DFT results

Crystal & Symmetry & System & Theory & ΔE$_{f}$ [eV atom⁻¹] & experiment \\
\hline
Zr$_{4}$BN$_{2}$ & C2/m & - & r2SCAN meta-GGA & -1.3 & - \\
Bi$_{3}$InS$_{6}$ & P2$_{1}$/m & - & r²SCAN+rVV10 & -0.5 & - \\
Hf$_{36}$CuSn$_{18}$P$_{17}$ & P$\bar{3}$m1 & - & r2SCAN meta-GGA & -0.8 & - \\
Cs$_{12}$SrHg$_{11}$Sb$_{12}$Se$_{36}$ & Cm & - & HSE06 hybrid DFT & -0.6 & - \\
Sr7Cu8CoO16 & Cm & - & r²SCAN+U & -1.8 & - \\
luzonite-type InGa$_{3}$P$_{4}$ & - & - & r2SCAN meta-GGA & -0.5 & - \\
CdI2-type magnesium iodide & - & - & rev-vdW-DF2 & -1.1 & formation enthalpy = -87.5 kcal/mol (298 K) \\
Ca$_{2}$H$_{3}$Br & P$\bar{3}$m1 & - & r2SCAN meta-GGA & -1.1 & - \\
DyPoBr & Pmmn & - & r²SCAN+rVV10 & -1.7 & - \\
MgPdGa & Pnma & - & r2SCAN meta-GGA & -0.6 & - \\
CuGa$_{5}$Se$_{8}$ & P$\bar{4}$2m & - & r2SCAN meta-GGA & -0.7 & - \\
calcite-type scandium borate & R$\bar{3}$c & nonmagnetic calculation & r2SCAN meta-GGA & -3.3 & - \\
Sc$_{3}$Co & Cmcm & nonmagnetic calculation & r2SCAN meta-GGA & -0.1 & - \\
VSn$_{2}$ & Fddd & nonmagnetic calculation & r²SCAN+rVV10 & -0.1 & - \\
NaHgAsO$_{4}$ & Cmcm & - & r2SCAN meta-GGA & -1.3 & - \\
LiLaSb & P$\bar{6}$m2 & - & r²SCAN+rVV10 & -1.1 & - \\
Sr$_{2}$AlSbO$_{6}$ & Fm$\bar{3}$m & - & HSE06 hybrid DFT & -2.6 & - \\
Ti$_{2}$Ir$_{6}$B & Fm$\bar{3}$m & - & r2SCAN meta-GGA & -0.8 & - \\
half-Heusler GdPdBi & - & - & r2SCAN meta-GGA & -1.0 & - \\
Be15CdSn16P32 & P-4 & - & r2SCAN meta-GGA & -0.3 & - \\
Nb$_{3}$SiTe$_{6}$ & Pnma & - & r²SCAN+D4 & -0.6 & - \\
Al$_{2}$SiTe & I$\bar{4}$2d & - & HSE06+D3 & -0.1 & - \\
Fe$_{2}$WO$_{6}$ & P4$_{2}$/mnm & - & HSE06 hybrid DFT & -1.9 & - \\
SrO (strontia) & Pm$\bar{3}$m & - & r2SCAN meta-GGA & -2.6 & SrO (rock salt, Fm-3m): formation enthalpy = -141 kcal/mol, or -3.06 eV/atom \\
Ba$_{3}$Pd$_{4}$Bi$_{4}$ & Immm & - & r²SCAN+rVV10 & -0.8 & - \\
Li$_{4}$CrO$_{5}$ & P$\bar{1}$ & - & r²SCAN+rVV10 & -2.1 & - \\
Lu31BiO32(O2)16 & Cm & - & r2SCAN meta-GGA & -3.1 & - \\
mullite-type Al$_{5}$O$_{6}$(BO$_{3}$) & - & - & r2SCAN meta-GGA & -3.2 & - \\
SrCu$_{2}$O$_{4}$ & I4$_{1}$/a & - & r²SCAN+rVV10 & -1.5 & - \\
Er2OS2 & P21/c & - & HSE06 hybrid DFT & -2.9 & - \\
CaZnTeSe & R3m & - & r²SCAN+rVV10 & -1.2 & - \\
Hf$_{5}$Zr$_{2}$N$_{2}$ & C2/m & - & GGA-PBEsol & -0.8 & - \\